Calculated properties

Compound & Space group & Method & Result \\
\hline
Ni$_{6}$Si$_{2}$Yb$_{3}$ & Im$\bar{3}$m & r2SCAN & N(E$_{F}$) including spin-orbit coupling 1.86 per eV per atom \\
Au$_{2}$InMg & Pm & r2SCAN & N(E$_{F}$) including spin-orbit coupling 0.32 per eV per atom \\
Heusler Pt$_{2}$ScSn & - & r2SCAN & N(E$_{F}$) including spin-orbit coupling 0.48 per eV per atom \\
Au$_{5}$In$_{4}$Mg & P1 & r2SCAN & N(E$_{F}$) including spin-orbit coupling 0.32 per eV per atom \\
La$_{6}$Pt$_{4}$Sn & Cmcm & r2SCAN & N(E$_{F}$) including spin-orbit coupling 0.59 per eV per atom \\
In$_{3}$NiPt$_{12}$ & P4/mmm & r2SCAN & N(E$_{F}$) including spin-orbit coupling 0.81 per eV per atom \\
BaGeRhSn$_{2}$ & I4mm & r2SCAN & N(E$_{F}$) including spin-orbit coupling 0.44 per eV per atom \\
Bi$_{2}$MgP$_{2}$Pt$_{7}$ & I4/mmm & r2SCAN & N(E$_{F}$) including spin-orbit coupling 0.48 per eV per atom \\
Ca$_{4}$Ir$_{8}$P$_{7}$ & P2$_{1}$/m & r2SCAN & N(E$_{F}$) including spin-orbit coupling 0.39 per eV per atom; spin-orbit-corrected cohesive energy E$_{coh}$ 5.36 eV atom⁻¹ \\
NSnZr$_{2}$ & R$\bar{3}$m & r2SCAN & N(E$_{F}$) including spin-orbit coupling 0.45 per eV per atom \\
RbAgCrTe3 & P21/m & r²SCAN+rVV10 & N(E$_{F}$) including spin-orbit coupling 0.30 per eV per atom \\
AgAuPtZn & P4mm & r2SCAN & N(E$_{F}$) including spin-orbit coupling 0.26 per eV per atom \\
Au$_{2}$EuSi$_{2}$ & I4/mmm & r2SCAN & N(E$_{F}$) including spin-orbit coupling 0.58 per eV per atom \\
Li$_{3}$Np$_{3}$RuS$_{8}$ & R$\bar{3}$m & r2SCAN & N(E$_{F}$) including spin-orbit coupling 0.33 per eV per atom \\
In$_{4}$Sn$_{4}$Sr$_{3}$ & Immm & r2SCAN & N(E$_{F}$) including spin-orbit coupling 0.37 per eV per atom \\
Y2Rh2Sn3 & C2/m & r2SCAN & N(E$_{F}$) including spin-orbit coupling 0.57 per eV per atom \\